r²SCAN predicts that CaPdGaSn [R3m] has a dNN(Pd–Ga) of 2.56 Å, a dNN(Pd–Sn) of 2.77 Å and a dNN(Ca–Ga) of 3.12 Å.
r2SCAN+SOC gives hexagonal ZnCdRb2P2 [P-6m2, #187] a r²SCAN bandgap including SOC of 0.51 eV.
r²SCAN predicts that hexagonal GaFe3Si2 [P6/mmm, #191] has a shear modulus of 97.6 GPa, an E of 241 GPa, a Poisson coefficient of 0.23, a volumetric mass density of 6.01 g cm⁻³, a K of 150 GPa and an elastic anisotropy index Aᵁ of 0.22.
r2SCAN+rVV10 predicts that triclinic C16H12BrFO2S [P-1, #2] has a computed Eg (direct) of 3.61 eV.